Q: What does r2SCAN give for Ir2RhPt (space group Pmm2, no. 25)?
A: The lattice constant a is 2.728 Å, the lattice constant b is 3.845 Å, the lattice constant c is 5.464 Å, the density is 19.77 g/cm³ and the mean distance to the nearest neighbour is 2.682 Å.

Q: What does PBEsol give for MoAg2Cu (space group I4/mmm, no. 139)?
A: The elastic Debye temperature is 302.1 K.

Task: estimate the LDA result for Ba2Al (space group I4/mmm, no. 139) (remark: doubtful: it relaxed to a cell whose proportions differ from the given one's by over 8%).
Answer: lowest optical phonon at the zone centre (negative if imaginary) 74.95 cm⁻¹

Q: What does r2SCAN give for Cs2NaZnF6 (space group Fm-3m) (at 8 GPa)?
A: The lowest optical phonon at the zone centre (negative if imaginary) is 91.60 cm⁻¹.

Task: estimate the optB88-vdW result for Ba2CuO2F2 (space group I4/mmm, no. 139) (shear strain of +1.8% between the [110] and [001] directions).
Answer: calculated band gap 0.00 eV

Q: What does PBEsol give for MoPt (space group Pmma) (-1.6% biaxial strain in the (010) plane)?
A: The volume is 14.6 Å³ per atom.

Q: What does PBEsol give for orthorhombic MgSiN2 (space group Pna21) (-2.4% uniaxial strain along [100])?
A: The energy relative to the unstrained cell is 4.451 meV/atom and the uniaxial stress, positive in tension is -5.457 GPa.

Q: What does N12 give for TaNbNi (space group Cmmm, no. 65)?
A: The density of states within about 0.4 eV of the Fermi level is 0.861 states/eV per atom and the highest zone-centre vibration of the computed cell is 248.7 cm⁻¹.